First-principles data

r2SCANh predicts that Li4RhTa7O22 (space group C2, monoclinic) has a formation energy from the elements of -2.72 eV/atom. r2SCAN gives Rb7TlCrMo7Sb8O48 (space group Cm, monoclinic) a theoretical bandgap of 1.49 eV. r2SCAN predicts that Ba3MgGe2O8 (space group P-3, trigonal) has a volume per atom of 15.0 Å3/atom. r2SCAN gives Bi3Mo4O16 (space group Cc, monoclinic) a formation energy from the elements of -1.86 eV/atom. r2SCAN+U gives CuVO3 (space group P-1) a bulk elastic modulus of 76 GPa. r2SCAN gives the (100) surface of CuAlO2 (space group P41212) a surface energy of 1.02 J/m2. r2SCAN predicts that the (10-10) surface of Ti2Mo4CoAl (space group R-3m) has a surface energy of 2.71 J/m2. r2SCAN predicts that the (110) surface of Ta3Ga2N (space group P4132) has a vacuum work function of 4.24 eV. r2SCAN gives BiZn2Ta3O12 (space group P-421m, tetragonal) (element: O) a surface oxygen vacancy formation energy of -0.77 eV. r2SCAN+rVV10 predicts that Mg2Sn2P2Te (space group R-3m, rhombohedral) has a net magnetic moment μ of 0.00 μB per atom. HSE06 gives SrIr3O6 (space group C2/m) a theoretical bandgap of 0.00 eV. r2SCAN gives Pt2SnTe3 (space group C2/m, monoclinic) a volume per atom of 25.5 Å3/atom. r2SCAN predicts that Zr6Zn23Si (space group Fm-3m, cubic) has a mass per unit volume of 7.47 g/cm³, an energy above the lowest-energy combination of other phases of -27 meV per atom, an E_coh of 2.76 eV/atom and a DOS at EF of 0.24 per eV per atom. HSE06 predicts that Ra2ScPaO6 (space group Fm-3m, cubic) has a theoretical direct gap Eg^dir of 5.40 eV. r2SCAN gives Zr11N12 (space group P-3m1, trigonal) a ⟨γ⟩_Wulff of 0.80 J/m2, a dominant facet family's share of the equilibrium crystal shape (ECS) area of 71 %, an ECS flatness of 4.8, a crystal elongation from the Wulff construction of 1 and a formation energy of a 5 nm nanoparticle of -1.736 eV/atom. r2SCAN+D4 gives BiCu2SbS4 (space group Cm) a formation energy from the elements of -0.32 eV/atom. the free ion's multiplets predicts that SrPb2NdGaTi3O12 (space group P1, triclinic) has an effective paramagnetic moment μ_eff of the isolated f-electron ion at 300 K of 3.7 Bohr magnetons. r2SCAN predicts that YbAgInGa (space group Pnma, orthorhombic) (no spin) has a mass per unit volume of 9.02 g/cm³, an E_coh of 2.98 eV/atom and a DOS at EF of 0.662 per eV per atom. r2SCAN gives IrAlSi (space group F-43m, cubic) a net magnetic moment μ of 0.00 μB per atom. r2SCAN gives the (130) surface of GeSiB6 (space group Imma) a surface energy of 2.23 J/m2. HSE06 predicts that MgBeF4 (space group I41/amd, tetragonal) has a theoretical bandgap of 10.26 eV. r2SCAN gives BaBiO3 (space group P-3, trigonal) a mass per unit volume of 6.69 g/cm³ and an E_coh of 4.40 eV/atom. Experimentally, BaBiO3 (orthorhombic) has a density of 7.88 g/cm³. r2SCAN predicts that Sr2Pb5Cu2S8 (space group P-1) has a mass per unit volume of 6.25 g/cm³, an energy above the lowest-energy combination of other phases of 35 meV per atom and an E_coh of 3.86 eV/atom. r2SCAN gives Zn7HfPO4N5 (space group Cc, monoclinic) an elastic shear modulus of 56 GPa and a tensile modulus of 148 GPa.